Simulation summary

crystal  space group  functional  result
monoclinic PtRu2N10H30Cl10  C2/m  r2SCAN+rVV10  46 component of the elastic stiffness tensor in Voigt notation 3.2 GPa
monoclinic VAgTl2S4  C2/c  r2SCAN+rVV10  44 component of the elastic stiffness tensor in Voigt notation 7.9 GPa; 55 component of the elastic stiffness tensor in Voigt notation 3.5 GPa; 66 component of the elastic stiffness tensor in Voigt notation 7.6 GPa; 15 component of the elastic stiffness tensor in Voigt notation 1.7 GPa; 25 component of the elastic stiffness tensor in Voigt notation -0.7 GPa; 35 component of the elastic stiffness tensor in Voigt notation -2.8 GPa